Computed values

The point defect Sn(Sb) in MgPt₇Sb₂P₂ [No. 12] (substitution level 1/8) was studied in HSE06, where its substitution energy equals 0.07 eV.
The point defect P(Te) in Cd₂HgSeTe₂ [No. 5] (substitution level 1/8) was studied in r²SCAN+D3(BJ)-ATM+SOC (remark: doubtful: it includes the strain energy of another functional's geometry), where its substitution energy equals 1.33 eV.
Within r2SCAN, the point defect Si(Al) (4-fold site) in Ba₄CaInAl₅ [No. 187] (substitution level 1/20) is found to have a substitution energy of -0.16 eV.
The point defect O(N) (site 4 of 4) in Ti₅Ta₃N₄ [No. 99] (substitution level 1/16) was studied in HSE06 (remark: doubtful: it includes the strain energy of another functional's geometry), where its substitution energy equals -1.03 eV.
Within PBEsol, the point defect Al(Sn) in SnGe₉ [No. 119] (substitution level 1/5) is found to have a substitution energy of -0.01 eV.
In substituting for Mg in MgLaNi2As2 [C2/m] (1 in 4) was studied in HSE06 (remark: doubtful: it includes the strain energy of another functional's geometry), where its substitution energy equals 1.34 eV.
Within rMS-RPBEl, the point defect S(Se) (site 4 of 4) in W₃MoSe₈ [No. 187] (substitution level 1/24) (remark: doubtful: it includes the strain energy of another functional's geometry) is found to have a substitution energy of -0.32 eV.
Within r²SCAN+SOC, the point defect Al(Ga) in Ga₄GeSb₂Te [No. 121] (substitution level 1/16) (remark: doubtful: it includes the strain energy of another functional's geometry) is found to have a substitution energy of -0.05 eV.